Simulation summary

baddeleyite-type HfO2, tungsten–strontium defect pair (W_Hf–Sr_Hf), charge +1, spin 1/2, about C1 symmetry, nucleus: Hf with 7 O at 2.01 to 2.49 Å, 2.03 Å from the atom with the most spin; HSE06 (remark: this charge is never the stable one); Voronoi spin population of the atom: -0.015 electrons; Ns↑ − Ns↓ in the atom's PAW sphere: -0.001 electrons; p contribution to the site's PAW-sphere spin magnetisation: -0.001 electrons; integrated d spin density inside the atomic PAW sphere: -0.014 electrons
4H-SiC in P63mc, B on C's site next to Sc on Si's site, 4H polytype, charge -1, spin 1/2, on the hexagonal site of C and the quasi-cubic site of Si, about Cs symmetry, nucleus: Si with 4 C at 1.86 to 1.89 Å, 4.52 Å from the atom with the most spin, mean of 2 alike; HSE06; Voronoi spin population of the atom: 0.011 electrons; Ns↑ − Ns↓ in the atom's PAW sphere: 0.002 electrons; p contribution to the site's PAW-sphere spin magnetisation: 0.006 electrons; integrated d spin density inside the atomic PAW sphere: 0.001 electrons